r2SCAN+rVV10 gives a 5-atom Zn cluster on TiN(111), with a full layer of NH in the places of the next N (lowest heaped or upright form) (remark: an idealized termination) a shortest Zn-Zn distance in the cluster of 2.40 Å, a shortest adsorbate–N(surface) distance of 2.06 Å, a cluster net charge from Bader analysis of 0.51 e, a Σm_Hirshfeld over the cluster atoms (spin only) of 0.7 Bohr magnetons and an adhesion energy of the cluster to the support, without cluster relaxation energy (positive = attractive) of 1.59 eV.
r2SCAN+rVV10 predicts that the reaction Y* + 3 F* + CH4(g) → YF2(CH3)(g) + HF(g) at the added Y atom (originally bonded to 6 F) on YF$_{3}$(010) with one added YF$_{3}$ unit (simulation cell with a 1.66 nm² cross-section parallel to the surface) (remark: this method missed its lab check on which materials etch) has an overall reaction energy per removed atom of 6.23 eV.